Simulation summary

Compound & Symmetry & Functional & Remark & Magnetization M [μ_B/atom] \\
\hline
LiHf$_{3}$Re$_{2}$ intermetallic & P4/mmm, #123 & r²SCAN & - & 0.00 \\
MgHf2N2 & P-3m1 & vdW-DF-cx & - & 0.00 \\
CN$_{2}$Sc$_{6}$ & P-31m, #162 & GGA-PBEsol & - & 0.00 \\
bismuth gallium hafnium oxide (BiGaHf$_{2}$O$_{8}$) & P2, #3 & r²SCAN & - & 0.00 \\
thallium selenide (TlSe) & Fm-3m, #225 & r2SCAN+rVV10 & - & 0.00 \\
barium titanium tin oxide (Ba$_{2}$TiSnO$_{6}$) & Amm2, #38 & r²SCAN & - & 0.00 \\
Li2SrSiO4 & I-42m & r²SCAN & - & 0.00 \\
α-Al$_{3}$Dy & - & r²SCAN & 4f moments left out & 0.00 \\